Calculated properties

crystal, space group, system, method, remark, result
silicon, -, "Sn-vacancy complex, charge +1, spin 1/2, about C2h symmetry, nucleus: Si with 3 Si at 2.34 to 2.39 Å and 1 Sn at 2.89 Å, 3.86 Å from the atom with the most spin, mean of 4 alike", hybrid DFT (HSE06), "sensitive to the k-mesh; rough, as it's sensitive to the k-mesh; the isotropic part lacks core polarization", ²⁹Si principal hyperfine coupling constant (smallest in magnitude) -25.3 MHz; median-magnitude eigenvalue of A(²⁹Si) -26.1 MHz; ²⁹Si principal hyperfine coupling constant of largest magnitude -45.2 MHz
GaAs, F-43m, "perfect 60° dislocation, Burgers vector 1/2⟨110⟩, line along ⟨110⟩, glide plane (111), core structure: glide set, with a 5/7 ring and a single period, dipole array with cores 20 Å apart", dielectric-dependent r²SCAN hybrid on r²SCAN geometries, not checked against measurements, "dislocation line energy (core + elastic), average of the As and Ga cores 0.985 eV/Å"
underdense amorphous InGaZnO₄ of density 5.24 g/cm³, -, "O atom (neighbours Ga at 2.02 Å (which has 5 O), Ga at 2.08 Å (4 O), In at 2.14 Å (4 O), In at 2.24 Å (5 O)), defect-free, quenched sample 3, 1 eV broadening, energy scale calibrated to ZnO's measured peak", r²SCAN with a full core hole, such values missed their lab check; a learned potential made the glass, "rising-edge energy at 0.25 Mb in the O K-edge absorption spectrum 531.31 eV; intensity-weighted mean energy of the O K-edge absorption (528–548 eV) 538.30 eV; E_peak (O K-edge XAS, peak 1 of 3) 536.1 eV; O K-edge XAS peak position (peak 2 of 3) 538.3 eV; oxygen K-edge NEXAFS peak position (3rd peak out of 3) 541.3 eV"
wurtzite GaN, P63mc, "B on Ga's site next to a vacancy of Ga, net spin 3 μB at charge 0 and 2 μB at charge -1, in a metastable form at charge -1", DD-r²SCAN, "the spin is unsure; the carrier changes its orbital on the way; such barriers missed their lab check, and real ones can be far lower", "Marcus-theory energy barrier to electron capture, initial charge 0 0.87 eV"
"Sn-doped SiGe (F-43m, 8.7×10²⁰ cm⁻³, 3.7% of Si sites substituted)", -, "ordered alloy, periodic array of neutral dopants, at the undoped r2SCAN lattice, no spin-orbit coupling", LAK on r²SCAN geometries, not checked against measurements, "scattering potential of the dopant for conduction electrons (product of cell volume and r.m.s. matrix element, wave vector change 1.07 Å⁻¹, 0.12 eV from the band edge) 10 eV Å³"
aqueous [Al(HO2)(OH)(H2O)4]⁺, -, "octahedral, singlet, ligand bound by 1 O, protonated at O; ligand, in any protonation state: peroxide", ωB97M-V/SMD//B3LYP-D4 with 12 explicit outer waters, -, summed IAO partial charge of the outer waters 0.36 e
gas-phase oxygen transfer CoCp(CO) + N2O → CoOCp(CO) + N2, -, -, PW6B95-D3(BJ)//ωB97X-D3(BJ), "the same calculation in ωB97M-V missed its lab check on activation energies; part of the path wasn't followed, so the barrier may be higher", "enthalpy of the activated complex at 298 K relative to the separated-reactant asymptote (triplet route, elementary step 2 of 2) 54.0 kJ mol⁻¹"
β-Si₃N₄ (0001) facet functionalized with NH₂ at 6.0/nm² and NH at 6.0/nm², -, "Si atom (in SiH3; bonded to 3 H, and to N of the surface) of the adsorbed product of the step N-H* + Si2H6 → N-SiH3* + SiH4, coverage 0.67 per nm²", HSE06 ΔSCF on r²SCAN+rVV10 geometries, not checked against measurements; the product may have lower forms, ΔE_B(Si 2p3/2) relative to Si coordinated by 3 H and one Si in Si₂H₆ gas -1.38 eV
"amorphous MoO₃ with an OH density of 4.1 nm⁻², as a model of native Mo oxide", -, "MoCl5 adsorbed, 1.46 nm² cell", transition-state theory on rev-vdW-DF2//r²SCAN+rVV10, not checked against measurements; one patch of a glass that a learned potential made, activation energy for molecular desorption from the Arrhenius equation at 250 °C 0.91 eV; log10 of the rate coefficient for molecular desorption in s⁻¹ at 150 °C 6.6; log10 of the rate coefficient for molecular desorption in s⁻¹ at 250 °C 8.7; log10 of the rate coefficient for molecular desorption in s⁻¹ at 350 °C 10.1; log10 of the rate coefficient for molecular desorption in s⁻¹ at 450 °C 11.1
"clean (010) facet of NiSi (space group No. 62, Pnma setting, b shortest)", -, "etch step CCl4(g) → CCl2 (on 2 Ni) + 2 Cl (each on 1 Si), where the CCl2 is held only through its Cl, with no bond from its C to the surface (CCl4 breaking its C-Cl bond), 1.13 nm² cell", rev-vdW-DF2//r²SCAN+rVV10, "not checked against measurements; a far lower form of the product probably exists; a structure isn't fully relaxed; the surface is metastable, as it has a lower form", "transition-state energy relative to the final state, E_TS − E_FS 1.46 eV"
"Mo (110), bare", -, "MoCl5 adsorbed on a full inhibitor layer of acetylacetone (enol) (bound by Hacac → C5H7O2* + ½ H2; 3.3 per nm²), 1.54 nm² cell", r²SCAN+rVV10, "the adsorbed precursor is ionized, so this holds only at about one per cell", shortest distance from the molecule's Mo to an inhibitor's H 2.91 Å; height of the precursor's Mo relative to the undisturbed layer's topmost non-H atom 2.5 Å; total Bader charge of the adsorbed molecule -0.86 e
post-reaction complex of the ligand exchange SiH₂I₂ + Al(CH₃)₃ → SiH₂ICH₃ + Al(CH₃)₂I in the gas phase, -, singlet, ωB97X-D3(BJ), -, scissile Si–I bond distance 3.90 Å; Si–I Mayer BO (bond cleaved in the reaction) 0.03; scissile Al–C bond distance 4.15 Å; Al–C Mayer BO (bond cleaved in the reaction) 0.00; Si-C bond distance (bond that forms during the reaction) 1.85 Å; MBO of the Si–C bond that forms in the reaction 1.15
gas-phase dissociative electron attachment e⁻ + SiH3(NHtBu) → SiH2(NHtBu) + H⁻, -, -, r²SCAN-D4//ωB97X-D3(BJ), not checked against measurements, 0 K thermochemical threshold energy 2.93 eV
isolated Ru adatom on one Pd layer pseudomorphic with Cu(111), -, -, DFT (PBEsol), "not checked against measurements; a lower site may have been missed; the adatom is metastable, as it's lower once it enters or rearranges the surface; it may sink or react before it hops; the adatom is partly embedded, or the surface buckles under it; the added element's arrangement is assumed", "lowest-barrier direction's hop activation energy 0.266 eV; E_a (exchange mechanism, adatom with surface atom) 0.834 eV"
aqueous [Ni(C6H4O2)(H2O)4], -, "octahedral, triplet, ligand bound by 2 phenolic O; ligand, in any protonation state: catecholate", ωB97M-V/SMD//B3LYP-D4 with no outer waters, a structure keeps a stray imaginary mode, highest occupied molecular orbital (HOMO) energy -6.945 eV; LUMO energy (may be a diffuse state) 0.591 eV; continuum solvation free energy ΔG_solv -188.7 kJ mol⁻¹; dipole moment 12.73 D
dimer-reconstructed Ge(100)-(2×1) surface with each dimer atom capped by one Cl, -, "etch step (*Ge)2(*GeCl)GeCl + HCl(g) → (*Ge)2GeCl2 + *GeHCl (HCl breaking the Ge-Ge dimer bond), 1.28 nm² cell", transition-state theory on rev-vdW-DF2//r²SCAN+rVV10, r2SCAN+rVV10 missed its lab check on barriers, "log10 of the gas-surface reaction rate per open site in s⁻¹ at 1 Torr and 25 °C, gas phase as the initial state -17.4; log10 of the gas-surface reaction rate per open site in s⁻¹ at 1 Torr and 250 °C, gas phase as the initial state -8.7; log10 of the gas-surface reaction rate per open site in s⁻¹ at 1 Torr and 600 °C, gas phase as the initial state -3.9; lg(k/s⁻¹) at 25 °C, reactant already adsorbed -10.5"
an isolated pair of neutral C and Y atoms, -, "lowest electronic state found, head-on collision, by centre-of-mass energy", scalar-relativistic r²SCAN, not checked against measurements, distance of closest approach at 1 eV 1.418 Å; distance of closest approach at 3 eV 1.354 Å; distance of closest approach at 10 eV 1.217 Å; distance of closest approach at 30 eV 1.040 Å; distance of closest approach at 100 eV 0.817 Å; distance of closest approach at 300 eV 0.603 Å
amorphous Ga-Zn oxide (Ga:Zn = 5:1), -, "Zn atom (bonded to 4 O; 2.85 Å from the defect) at an O vacancy (charge +2; the missing O was bonded to 3 Ga and 1 Zn; nearest metals Ga at 2.1 Å, Ga at 2.3 Å, Ga at 2.8 Å, Zn at 2.9 Å and Ga at 3.1 Å)", LAK on r²SCAN geometries, such values missed their lab check; a learned potential made the glass; includes a lasting rearrangement of the glass, ⁶⁷Zn NMR quadrupolar coupling parameter C_Q 24.9 MHz
amorphous In-Ga oxide (In:Ga = 1:2), -, "In atom (bonded to 5 O; 3.16 Å from the defect) at an O vacancy holding one H (charge +1; as H on metal; the missing O was bonded to 1 In and 2 Ga; nearest metals Ga at 1.9 Å, Ga at 2.0 Å, In at 2.3 Å, In at 3.3 Å and Ga at 3.5 Å)", DFT (r2SCAN), "not checked against measurements; a learned potential made the glass; without the cell's charged background, about 0.2 eV higher per unit of positive charge; with the core hole its sign may differ", "In 1s BE shift (initial state only) vs. mean In BE of the defect-free film 0.36 eV; ΔE_B(In 1s, initial state) with respect to the same site in the defect-free cell 0.09 eV"
gaseous SnH3I, -, name: trihydridoiodotin, CCSD(T)//ωB97X-D3(BJ), not checked against measurements, vertical ionization energy 9.50 eV; ionization energy (adiabatic) 9.16 eV; EA_ad 0.87 eV
ruthenium, No. 194, "Al_Ru + C_i defect complex, 96-site supercell, 3.33 Å apart, sharing 3 host neighbours, C beside 6 Ru", DFT (r2SCAN), -, shortest carbon-ruthenium distance 1.99 Å
amorphous In-Ga oxide (In:Ga = 1:1), -, "Ga atom (with a share of the trapped electrons; neighbours O at 1.89, 1.93 and 1.96 Å; nearest metal In at 2.77 Å; 1.69 Å from the defect) at an O vacancy holding one H (charge -1; as H on metal; the missing O was bonded to 3 In and 1 Ga; nearest metals Ga at 1.7 Å, In at 1.8 Å, In at 2.5 Å, Ga at 3.6 Å and Ga at 3.7 Å)", HSE06 on r²SCAN geometries, "such values missed their lab check; a learned potential made the glass; metals trap two of the electrons, and in HSE06 such forms are almost never as stable as charge +1", nuclear quadrupole coupling constant C_Q of ⁷¹Ga -27.6 MHz; quadrupole asymmetry parameter η 0.11
the reaction cyclo[CH(SiI2)CHCHCHCH]* → cyclo[CH(SiI)CHCHCHCH]* + I* on Si-terminated NiSi2(111), -, -, RPBE//rev-vdW-DF2, not checked against measurements, ΔE_r (each adsorbed species calculated separately) -0.17 eV
"TiO₂ (anatase, 8 f.u.) with Mg on 1 of the Ti sites and F on 2 of the O sites", -, "lowest arrangement found, stress-free, space group Cm", DD-PBE0 on r²SCAN+rVV10 geometries, not checked against measurements, calculated E_gap 3.7 eV